## triclinic Cd2SSe2TeZn2 (P1)
DFT (PBEsol) results
electron effective mass: 0.08 electron masses

## monoclinic Ca6S5Se (C2/m)
r2SCAN meta-GGA results
remark: doubtful
electron effective mass: 0.42 electron masses

## monoclinic Ca4Se5Sr2Te (C2/m)
mBEEF results
remark: doubtful
electron effective mass: 0.42 electron masses

## rhombohedral Cl6CsInKLu (R3)
optB88-vdW results
electron effective mass: 0.96 electron masses

## tetragonal ZnCd4Se5 (zinc cadmium selenide) (I-4)
DFT-LDA results
electron effective mass: 0.04 electron masses

## rhombohedral Li2SnI6 (lithium tin iodide) (R-3)
DFT-LDA results
electron effective mass: 0.90 electron masses

## orthorhombic CdSeTe3Zn3 (Amm2)
DFT (PBEsol) results
remark: doubtful: the gap is so narrow that the bands may be inverted
electron effective mass: 0.06 electron masses

## cubic Mg4O8SiSn (F-43m)
SOGGA11 results
electron effective mass: 0.37 electron masses

## orthorhombic GeO8Si2Sn (Cmmm)
SCAN results
electron effective mass: 0.32 electron masses

## rhombohedral Al4As4CdSe (R3m)
SCAN results
electron effective mass: 0.34 electron masses

## rhombohedral Al7As6Sb (R3m)
DFT (PBEsol) results
electron effective mass: 0.32 electron masses

## NaLiMgS2 (I-4m2)
TASK results
electron effective mass: 0.60 electron masses

## monoclinic Mo3S3Se2Te (Cm)
DFT-LDA results
remark: doubtful
electron effective mass: 0.66 electron masses

## rhombohedral Ag2CdSnBr6 (silver cadmium tin bromide) (R3)
DFT (PBEsol) results
remark: doubtful
electron effective mass: 0.55 electron masses

## trigonal In3Al2GaSb6 (indium aluminum gallium antimonide) (P31m)
HSE06 hybrid DFT results
electron effective mass: 0.07 electron masses

## orthorhombic OSZn2 (Pmmn)
DFT-LDA results
electron effective mass: 0.57 electron masses